compound & symmetry & functional & remark & mixing energy relative to SrBiO₃ and SrSbO₃ in the R-3 structure [meV per atom] \\
\hline
Sr2BiSbO6 & R-3 & hybrid DFT (HSE06) & doubtful: the cell and its end members may not have kept one structure & -147.1 \\